First-principles data

[r²SCAN+rVV10] Pt2B (0001) (P6_3/mmc) with a VN (100) (Fm-3m) overlayer, coincidence cell 2: work of separation = 2.27 J/m², shortest distance across = 2.17 Å, contact potential = -1.75 eV
[r²SCAN+rVV10] R-3c LaCuO3(11-20) on Fm-3m CoSi2(110): work of separation = 3.80 J/m², shortest distance across = 1.75 Å, contact potential = 1.22 eV
[r²SCAN+rVV10] W (110)/anti-anatase-type Mo2N (001) interface: work of separation = 4.53 J/m², work of adhesion (at most twice the metal's surface energy) = 4.53 J/m², contact angle = 80.9 degrees, spacing = 2.19 Å
[r²SCAN+rVV10] TeO2 (110) (P4_12_12) with a ZnS (111)A (F-43m) overlayer: work of separation = 0.959 J/m², shortest distance across = 1.90 Å, interface dipole = -0.0591 eV
[r²SCAN+rVV10] BaF2 (111) (Fm-3m) with an IrO2 (100) (P4_2/mnm) overlayer, coincidence cell 4 (remark: this method failed a lab check: work of separation): work of separation = 0.922 J/m²
[r²SCAN+rVV10] PbSe (100) (Fm-3m) with a SrSe (100) (Fm-3m) overlayer, coincidence cell 2: work of separation = 0.424 J/m², shortest distance across = 3.13 Å, interface dipole = -0.477 eV
[r²SCAN+rVV10] SrCaGe (100) (Pnma) with a TaS2 (0001) (P6_3/mmc) overlayer (remark: this method failed a lab check: work of separation): work of separation = 1.86 J/m²
[r²SCAN+rVV10] LaAsTe (001) (Pnma) with a BaF2 (111) (Fm-3m) overlayer: work of separation = 0.842 J/m², shortest distance across = 2.44 Å, interface dipole = -2.12 eV